r2SCAN+rVV10 run on LiNp2Cl11 (space group Ibam) finished: minimum neptunium–chlorine bond distance d_min = 2.46 Å, minimum lithium–chlorine bond distance d_min = 2.50 Å
DFT (r2SCAN) run on AuMg4Ca (space group Pmma, no. 51) finished: minimum magnesium–gold bond distance d_min = 2.69 Å, minimum calcium–gold bond distance d_min = 3.03 Å
DFT (r2SCAN) run on ScMg2PN4 (space group Pmn21, no. 31) finished: minimum phosphorus–nitrogen bond distance d_min = 1.65 Å, minimum magnesium–nitrogen bond distance d_min = 2.03 Å, minimum scandium–nitrogen bond distance d_min = 2.04 Å
DFT (r2SCAN) run on ZnMn7N2 (space group P4/mmm, no. 123) finished: minimum manganese–nitrogen bond distance d_min = 1.91 Å, smallest manganese–manganese separation d_min = 2.70 Å, minimum manganese–zinc bond distance d_min = 2.80 Å